Calculated properties

## InRb2Ge4As7 [Amm2]
r2SCAN results
remark: the magnetic order is undecided
largest atomic moment: 0.05 μB
magnetisation: 0.01 T
size of the spin polarisation at Fermi level: 49 %
lead of parallel spins over the best other order: 2 meV per magnetic atom

## inverse spinel Mn2NiO4 [Imma]
r2SCAN results
largest atomic moment: 3.77 μB
magnetisation: 0.96 T
lead of parallel spins over the best other order: -80 meV per magnetic atom
expt.: Mn2NiO4 (Fd-3m): saturation moment per atom 0.0943 μB (cation distribution parameter y = 0.80)

## C15 HfW2 [Fd-3m], (211) surface
r2SCAN results
work function: 4.03 eV

## Te2O5 [P21]
HSE06 results
calculated least direct gap: 3.54 eV
calculated band gap with spin-orbit coupling: 3.28 eV